Calculated properties

## an interstitial O2 molecule in amorphous In-Ga-Zn oxide (In:Ga:Zn = 1:3:6), charge -2, as a peroxide ion, with O bonded to Zn at 1.93 Å, Zn at 2.20 Å, Zn at 2.44 Å, and O bonded to Ga at 2.02 Å, Zn at 2.17 Å, Zn at 2.19 Å
r2SCAN results
remark: a learned potential made the glass
O-O bond length: 1.507 Å
highest harmonic wavenumber of the defect's atoms, with the host held: 831 cm-1
mean Bader charge of that O: -0.72 e

## clean W(110), reaction Zr(NMe2)4 → C8H23N4Zr* + H* (by C-H scission; Zr(NMe2)4 = tetrakis(dimethylamido)zirconium) at a full inhibitor layer of aniline (bound by aniline → C6H6N* + ½ H2; 2.0 per nm²), less one molecule per cell,, A = 1.48 nm² per cell
rev-vdW-DF2//r²SCAN+rVV10 results
remark: not checked against measurements
reaction energy (from the separated reactants to the adsorbed products): -3.42 eV

## InGaZnO₄ in the amorphous state, O atom (neighbours Ga at 1.91 Å (which has 5 O), Zn at 2.01 Å (4 O), In at 2.17 Å (5 O), In at 2.21 Å (5 O); 2.6 Å from the defect) at an O vacancy (charge +2; the missing O was bonded to 2 In, 1 Ga and 1 Zn; nearest metals In at 2.3 Å, Zn at 2.4 Å, In at 2.5 Å, Ga at 2.8 Å and Zn at 3.3 Å), 1 eV smearing, energy calibration from the experimental ZnO peak position
LAK with a full core hole on r²SCAN geometries results
remark: not checked against measurements; a learned potential made the glass
peak cross-section of the O K-edge absorption (1st of 2 peaks): 1.30 Mb
peak cross-section of the O K-edge absorption (2nd of 2 peaks): 0.73 Mb

## LuCuSn [P6₃/mmc]
r2SCAN results
lattice constant a: 4.450 Å
lattice constant c: 7.168 Å
measured: a = 4.457, c = 7.093 Å (CaIn2 type)

## gas-phase reaction Sr(nacnac)2 → Sr(nacnac) + nacnac, nacnac: N,N'-dimethyl-2,4-pentanediiminato
r²SCAN-D4//PBE0-D3(BJ) results
remark: not checked against measurements
bond dissociation enthalpy at 298 K: 369.8 kJ/mol

## bare Si(100) in the p(2×2) buckled-dimer reconstruction, Cl atom (bonded to P; one of 3 alike) of intact adsorbed PCl3, at a coverage of 0.85/nm²
HSE06 ΔSCF on r²SCAN+rVV10 geometries results
remark: its lab check passed, but had no case like this; at best metastable, as a reacted form is lower; less sure, as electrons probably drifted into a level that the hole pulls down
core-level Cl 2p3/2 binding energy (from the vacuum level of the adsorbate-free surface, calibrated to one measured line): 205.32 eV

## La-substituted rutile TiO₂ with interstitial hydrogen (8-f.u. supercell, 1 La_Ti, 1 H_i), most stable configuration found, fully relaxed cell, P1 symmetry, parent rutile axes a ≤ b, monodomain response at 0 K and fixed strain
LDA results
remark: the same calculation in r2SCAN+rVV10 missed its lab check; the rutile cell is partly reconstructed; undoped rutile TiO2 comes out much too soft
mean static permittivity: 35.9
static permittivity along a: 30.0
static permittivity along b: 30.6
static permittivity along c: 47.1

## SiH₂F + I⁺ + 2e⁻ channel in the electron ionization of gas-phase SiH₂FI
ωB97M-V//ωB97X-D3(BJ) results
remark: not checked against measurements
thermochemical threshold energy at 0 K: 13.59 eV

## H:Si₀.₅Ge₀.₅(100)-2×1 with both atoms of every dimer singly H-terminated, band of the bend of SiH bonded to Ge and two Si (mixed with the bend of SiH bonded to two Ge and Si; 2 modes per cell), in-plane cell area of 1.2 nm²
rev-vdW-DF2 results
remark: one random arrangement of the alloy
harmonic wavenumber (intensity-weighted mean): 594 cm-1

## CH₃C on Si-terminated t-WSi₂(112), in-plane cell area 1.24 nm²
r²SCAN+rVV10//rev-vdW-DF2 results
remark: not checked against measurements; the surface itself rearranges
mean formation energy per adsorbate (5.6 per nm², against CH4(g) and H2(g)): 1.83 eV
mean formation energy per adsorbate (6.4 per nm², against CH4(g) and H2(g)): 1.90 eV
mean formation energy per adsorbate (8.0 per nm², against CH4(g) and H2(g)): 2.05 eV
mean formation energy per adsorbate (8.8 per nm², against CH4(g) and H2(g)): 2.20 eV

## orthorhombic (Pca2_1) Hf₀.₅Zr₀.₅O₂(001) ferroelectric capacitor with Mo(110) electrodes at zero bias, 8 cation planes thick, ordered alloy, bcc Mo strained to fit the film, abrupt single-domain model, polarization counted from cubic fluorite, with Nb in place of all the outermost cations and 1/2 O added for each outermost cation at its top interface, polarized away from the top interface
TASK on r²SCAN+rVV10 geometries results
remark: not checked against measurements
out-of-plane electric field in the film (negative if it opposes the polarization): -3.8 MV/cm

## one H atom on freestanding N-doped porous graphene (one C₆ ring removed, N substituting for the 6 rim atoms), landing-site geometry
HSE06-D3(BJ) on r²SCAN+rVV10 geometries results
remark: the spin state depends on the k-mesh
net spin moment: 1 μB

## Ni₅Al₃ [Cmmm], antisite Al on the Ni sublattice, Ni(4e) site, setting with a < b
LAK + defect scattering theory results
remark: not checked against measurements
residual resistivity in the dilute limit (averaged over directions): 20.3 μΩ cm per at.%

## reaction Mo(PhEt)2* + O* → Mo(PhEt)* + cyclo[C(CH2CH3)(O)CHCHCHCHCH]* on Mo(110), PhEt: ethylbenzene
rev-vdW-DF2 results
remark: this method puts whole depositions too far uphill
reaction energy (each species adsorbed separately): -1.53 eV

## bare bixbyite-type In₂O₃(111), ligand transfer O* + BF3 → O-BF2* + F*, which hands F to a top In atom (originally bonded to 5 O), surface area of 1.78 nm² per cell
ωB97M-V//r²SCAN+rVV10 results
remark: not checked against measurements
adsorption energy before reaction (negative if bound): -2.00 eV

## monoclinic ZrO₂, Si incorporated on the Zr sublattice, charge -1, spin 1/2, about C1 symmetry, nucleus: Zr with 7 O at 2.04 to 2.28 Å, 3.46 Å from the atom with the most spin
PBEsol on HSE06 geometries results
remark: the isotropic part is numerically unsure by about 3 MHz; the isotropic part lacks core polarization
isotropic ⁹¹Zr hyperfine coupling a: -7.50 MHz